DFT (r2SCAN) run on SrGa2SnO6 (R-3, no. 148), at a temperature of 300 K finished: median free path (heat carriers) = 42 nm, median speed (heat carriers) = 3.6 km/s, median lifetime (heat carriers) = 11 ps
r2SCAN+rVV10 run on Bi2MnSe4 (C2/m, no. 12), at a temperature of 300 K finished: median free path (heat carriers) = 13 nm, median speed (heat carriers) = 1.4 km/s, median lifetime (heat carriers) = 9.0 ps